First-principles data

formula  symmetry  system  functional  remark  result  measured
ZnHgBe₂Se₄  Cm  -  r2SCAN meta-GGA  -  heat of formation -0.66 eV per atom  -
Pb₂AlYMg  P3m1  -  DFT (PBEsol)  -  mean atomic volume 26.7 Å^3/atom  -
Tl2Se  P-3m1  -  optB86b-vdW  -  lowest optical phonon frequency at Γ (imaginary shown as negative) 54.32 1/cm  -
NbTaBaF₆  P312  -  DFT (PBEsol)  -  calculated band-gap energy 0.41 eV  -
HgCuAgGeSe₄  I-4  -  r2SCAN0  -  calculated band-gap energy 1.18 eV  -
Li₂Ca  Fd-3m  keeping the CaAl₂ lattice  AM05  -  DOS near E_F (about ±0.2 eV) 0.831 states/eV per atom  -
Sc₂OS₂  Cmc2₁  -  HSE06+D3(BJ)  -  bulk modulus K 120 GPa  -
AuAgCu₁₀  C2/m  -  EAM (force field)  -  bulk modulus K 107 GPa  -
Zn4InGaO7  P63/mmc  +2.4% biaxial strain in the (0001) plane, other dimensions held  r2SCAN+D3(BJ)  -  calculated minimum vertical band gap 1.443 eV  -
FeTi₂H₂  I4/mmm  -  PET-OMat-S (machine-learned potential)  -  mean atomic volume 9.6 Å^3/atom  -
Co₆VTiSc₄  C2/m  -  PET-OMat-S (machine-learned potential)  -  Hill-averaged shear modulus G_H 50.98 GPa; polycrystalline Young's modulus (Hill) 134.9 GPa; ν_VRH 0.323; longitudinal wave velocity of the polycrystalline aggregate 5.669 km/s; aggregate shear-wave velocity V_S 2.897 km/s; Debye temperature from elastic constants 397.1 K  -
Sb₂S₅ (antimony(V) sulfide)  Fdd2  -  HSE06 hybrid DFT  doubtful: it includes the strain energy of another functional's geometry  heat of formation -0.11 eV per atom  -
SnIrCa  P4/nmm  -  DFT (PBEsol)  -  DOS near E_F (about ±0.2 eV) 0.487 states/eV per atom  -
B2 CoTi  Pm-3m  [001]–[110] shear strain: +6.75%  MEAM (force field)  -  E_strain 22.27 meV/atom; shear stress 8.493 GPa  -
Hg₃MnSe₄  P-42m  -  r2SCAN meta-GGA  -  lattice parameter along the a axis 6.099 Å; unit-cell edge length c 6.096 Å; crystal density 7.123 g/cm³; mean nearest-neighbour distance 2.589 Å  -
Pt₃TeS₂Se₃  Cm  -2% axial strain in the [010] direction  HSE12s  -  calculated band-gap energy 0.24 eV  -
AgYTe₂  P-3m1  -  r2SCAN meta-GGA  -  heat of formation -1.09 eV per atom  -
SnCu₃Sr₂  R-3m  -  DFT (PBEsol)  -  bulk modulus K 58 GPa  -
AlTl₂NaF₆  Fm-3m  -  WC  without LO-TO splitting  highest phonon wavenumber at q = 0 (without LO–TO splitting) 556 1/cm  -
IrRuSrO₆  P312  -  DFT (PBEsol)  -  mean atomic volume 13.6 Å^3/atom  -
AlGaAsSb  Pmm2  -  M06-SX  -  calculated band-gap energy 0.87 eV  -
RbCsTe  P4₂/mmc  -  PET-OMAD-S (machine-learned potential)  without LO-TO splitting  highest phonon wavenumber at q = 0 (without LO–TO splitting) 84 1/cm  -
ZrW2Mo5  I4/mmm  on the lattice of TaW2Mo5  PET-OMat-S (machine-learned potential)  -  lowest optical phonon frequency at Γ (imaginary shown as negative) 124.3 1/cm  -
paramontroseite vanadium dioxide  -  (010)-plane biaxial strain: -1.2%  r2SCAN meta-GGA  without LO-TO splitting  highest phonon wavenumber at q = 0 (without LO–TO splitting) 627 1/cm  unstrained VO2 (low-temperature phase, P21/c): highest zone-centre phonon = 710 cm⁻¹ (infrared-active, E perpendicular to a_m, infrared spectroscopy)
MgK₂H₃F  Immm  -  DD-PBE0  -  calculated band-gap energy 6.36 eV  -
Ga₃Nb₃Ti₃Zr₂Hf  Cmm2  -  DFT (PBEsol)  -  mean atomic volume 17.5 Å^3/atom  -
MoSiSb  I4mm  -  PET-OMAD-S (machine-learned potential)  -  bulk modulus K 148 GPa  -
RbBrF₂  R-3m  (0001)-plane biaxial strain: -0.75%  r2SCAN meta-GGA  -  mean atomic volume 26.9 Å^3/atom  -
Ga₃AgAs₂S₂  P-4m2  -  HSE06 hybrid DFT  -  lowest optical phonon frequency at Γ (imaginary shown as negative) 44.45 1/cm  -
PtSnS₃Te  Pm  -  HSE06+D3(BJ)  -  calculated band-gap energy 0.83 eV  -
TlCdCsCl₆  P312  (0001)-plane biaxial strain: +0.75%  r2SCAN meta-GGA  -  static dielectric constant 6.8  -
La₂B₂O₄SeS  Cm  -  DFT (PBEsol)  doubtful  hole effective mass m_h* harmonically averaged over directions 0.524 m_e  -